Computed values

Pt(001) on La2SiO5(−101) (X1 oxyorthosilicate structure) by r2SCAN+rVV10 -> spacing 1.88 Å
Re(0001) on Ga2O3(010) (β-gallia structure) by r2SCAN+rVV10 -> spacing 1.45 Å
Ru(0001)/BaO(001) interface by r2SCAN+rVV10 -> spacing 2.29 Å
Ag(001)/Zr-terminated SrZrO₃(010) interface by r2SCAN+rVV10 -> spacing 2.30 Å
V(110)/AlF₃(011̄2) interface by r2SCAN+rVV10 -> spacing 1.42 Å
Ni(001)/Ca-terminated CaSnO₃(010) interface by r2SCAN+rVV10 -> spacing 2.02 Å
Ni(111) on WO3(−101) (monoclinic tungsten trioxide structure) by r2SCAN+rVV10 -> spacing 1.33 Å
Cu(001)/TeO₂(101) interface by r2SCAN+rVV10 -> spacing 1.89 Å
V(110)/TiC(110) interface by r2SCAN+rVV10 -> spacing 1.23 Å
Fe(110)/KTaO₃(110) interface by r2SCAN+rVV10 -> spacing 1.36 Å
Cr(110)/corundum-structured Al₂O₃(0001) interface by r2SCAN+rVV10 -> spacing 2.06 Å
Ir(001)/HfSiO₄(101) interface by r2SCAN+rVV10 -> spacing 2.09 Å
Ir(001)/YTaO₄(010) interface by r2SCAN+rVV10 -> spacing 1.99 Å
Cr(110)/tetragonal zirconia-structured HfO₂(001) interface by r2SCAN+rVV10 -> spacing 1.62 Å
Bi(0001)/SnO2-terminated BaSnO₃(001) interface by r2SCAN+rVV10 -> spacing 2.22 Å
TiN(001)/YPO₄(100) interface by r2SCAN+rVV10 -> spacing 2.21 Å
Ir(001) on MgF2(101) (rutile structure) by r2SCAN+rVV10 -> spacing 2.19 Å
W(110)/bixbyite-structured In₂O₃(110) interface by r2SCAN+rVV10 -> spacing 1.31 Å
Ta(110)/NaTaO₃(120) interface by r2SCAN+rVV10 -> spacing 1.26 Å
V(110)/Zr-terminated SrZrO₃(010) interface by r2SCAN+rVV10 -> spacing 1.40 Å
Os(0001)/SrSnO₃(001) interface by r2SCAN+rVV10 -> spacing 1.71 Å
Cu₃Au(111)/tetragonal zirconia-structured HfO₂(001) interface by r2SCAN+rVV10 -> spacing 2.15 Å
Mo(110)/La₂SiO₅(100) interface by r2SCAN+rVV10 -> spacing 2.03 Å
Rh(001)/SnO2-terminated BaSnO₃(001) interface by r2SCAN+rVV10 -> spacing 2.07 Å